Computed values

The reaction Ga-O-H* + Sn(NMe2)4 → Ga-O-Sn(NMe2)3* + HNMe2 (next cycle's ligand exchange; following O-H* + GaMe3 → O-GaMe2* + CH4 and then O-GaMe2* + H2O → O-GaMe(OH)* + CH4 and then O-GaMe(OH)* + H2O → O-Ga(OH)2* + CH4; the grafted Ga is bonded to one O and one OH of the surface) on α-cristobalite SiO2(101) with a single-silanol density of 4.9 nm⁻² (1.63 nm² cell) was studied in rev-vdW-DF2//r2SCAN+rVV10 (remark: r2SCAN+rVV10 missed its lab check on barriers; a barrierless path may exist; a lower path may exist; the starting surface has a lower form), where its activation energy from the adsorbed state equals 0.34 eV, its TS energy relative to isolated reactants equals -1.52 eV, its activation barrier for the reverse reaction, starting from the adsorbed products equals 0.97 eV and its effective activation barrier E_eff (maximum height of any state above any preceding state, desorption included) equals 1.11 eV.
Within HSE06-D3(BJ)//r2SCAN+rVV10, the reaction Si-H* + AlMe3 → Si-AlMe2* + CH4 (ligand exchange on a hydrogen-ended surface) on Si(110) with a monolayer of hydrogen (one H bound to each top Si) (1.25 nm² cell) (remark: not checked against measurements) is found to have an activation energy from the adsorbed state of 1.12 eV, a TS energy relative to isolated reactants of 0.57 eV, an activation barrier for the reverse reaction, starting from the adsorbed products of 1.53 eV and an effective activation barrier E_eff (maximum height of any state above any preceding state, desorption included) of 1.12 eV.
The etch step (*N)2SiF2 + HF(g) + HF(g) → (*N)SiF3 + *NH + HF(g) (HF breaking the Si-N back bond, with a second HF as the proton's relay; once the site has reacted with 1 HF; the site also has a dative bond to *NH2) on (0001) surface of β-Si3N4 terminated by F (6.0 nm⁻²) and NH (6.0 nm⁻²) (1.50 nm² cell) was studied in HSE06-D3(BJ)//r2SCAN+rVV10 with a ωB97M-V cluster correction (remark: r2SCAN+rVV10 missed its lab check on barriers; a higher saddle may lie on the way; a lower path may exist), where its activation energy from the adsorbed state equals 1.60 eV and its TS energy relative to isolated reactants equals 0.62 eV.
The etch step (*Ge)2Ge(OH)2 + H2O(g) + NH3(g) → (*Ge)Ge(OH)3 + *GeH + NH3(g) (H2O breaking the Ge-Ge back bond, with NH3 as the proton's relay; once the site has reacted with 1 H2O) on Ge(100)-(2×1), with one H on each dimer atom (1.28 nm² cell) was studied in HSE06-D3(BJ)//r2SCAN+rVV10 with a ωB97M-V cluster correction (remark: r2SCAN+rVV10 missed its lab check on barriers; a barrierless path may exist; a higher saddle may lie on the way; the saddle covers only a later part of the step), where its activation energy from the adsorbed state equals 1.78 eV and its TS energy relative to isolated reactants equals 0.83 eV.
The ligand transfer F* + Al(CH3)3 → CH3* + AlF(CH3)2, which hands CH3 to a top Al atom (originally bonded to 3 O and 3 F; already with 1 CH3 in place of as many F) on (0001) surface of fluorinated α-Al2O3, 15.3 F atoms/nm² (1.37 nm² cell) was studied in r2SCAN+rVV10 (remark: this method missed its lab check on barriers; a surface atom is also pulled from its site; other bonds change too), where its activation energy from the adsorbed state equals 2.10 eV, its transition state energy with respect to the separated reactants equals 1.64 eV and its reverse activation barrier relative to the adsorbed products equals 1.36 eV.